DFT results

- Al4HfZrC5 (space group R3m): PET-OMat-S (machine-learned potential) shear modulus (Hill average) 129.6 GPa, Young's modulus (Hill average) 314.8 GPa, elastic constant C11 364.9 GPa, elastic constant C12 121.0 GPa, elastic constant C13 80.15 GPa, elastic constant C33 365.0 GPa